Calculated properties

According to GGA-PBEsol, TiNbSi4 in Amm2 has an atomic volume of 14.3 A^3/atom.
According to PBE+U, KMgFeF6 in Imma has an atomic volume of 15.6 A^3/atom.